Simulation summary

GGA-PBE predicts that MnSn2 [Fddd] (remark: not the ground state) has an electronic density of states near the Fermi level (within about 0.4 eV) of 0.661 states/eV per atom, a DOS spin polarization near EF of -6.51 % and a largest atomic spin magnetic moment of 2.470 μ_B. Experiment gives MnSn2 (CuAl2 (C16) type, I4/mcm) an ordered moment of 2.36 μB (for Mn, 77 K, neutron diffraction). PBE+D3(BJ) predicts that VAsCl [Amm2, orthorhombic] (-3% (100) biaxial strain) has an electronic density of states near the Fermi level (within about 0.4 eV) of 0.609 states/eV per atom, a DOS spin polarization near EF of 4.69 %, a strain energy of 15.10 meV per atom and a half-trace of the in-plane stress tensor (compression negative) of -5.242 GPa. GGA-PBEsol gives C14 ScFe₂ [P6₃/mmc, hexagonal] (AFM, alternating (112̄0) planes) an electronic density of states near the Fermi level (within about 0.4 eV) of 1.396 states/eV per atom and a DOS spin polarization near EF of -7.07 %. LAK gives Bi-II an electronic density of states near the Fermi level (within about 0.4 eV) of 0.532 states/eV per atom. GGA-PBEsol gives RuW₂NbO₈ [Cmmm, orthorhombic] (remark: doubtful) an electronic density of states near the Fermi level (within about 0.4 eV) of 0.315 states/eV per atom. GGA-PBEsol predicts that Ge₃Si₅C₄ [P3m1, trigonal] has an electronic density of states near the Fermi level (within about 0.4 eV) of 0.261 states/eV per atom. PBE+D3(BJ) predicts that HfVS₄ [P3̄m1, trigonal] has an electronic density of states near the Fermi level (within about 0.4 eV) of 0.396 states/eV per atom, a DOS spin polarization near EF of 69.81 % and a largest atomic spin magnetic moment of 1.102 μ_B. LDA+SOC gives WRu [R3̄m, rhombohedral] an electronic density of states near the Fermi level (within about 0.4 eV) of 0.911 states/eV per atom. PBE+D3(BJ) gives InVSe₄ [Pmn2₁, orthorhombic] (-0.8% (001) biaxial strain) (remark: doubtful: the average over energy may be far from the value at the Fermi level itself, and can even change the other way) an electronic density of states near the Fermi level (within about 0.4 eV) of 0.550 states/eV per atom. PW91 predicts that Hf₂SnNbO₈ [Amm2, orthorhombic] (remark: doubtful) has an electronic density of states near the Fermi level (within about 0.4 eV) of 0.219 states/eV per atom. LDA gives Si₂GeSn [Cm, monoclinic] (under uniaxial strain of +1% in the [100] direction) an electronic density of states near the Fermi level (within about 0.4 eV) of 0.120 states/eV per atom. revPBE predicts that Nb₂WVO₈ [C2/m, monoclinic] (remark: not the ground state) has an electronic density of states near the Fermi level (within about 0.4 eV) of 0.537 states/eV per atom, a DOS spin polarization near EF of 11.26 % and a largest atomic spin magnetic moment of 1.854 μ_B.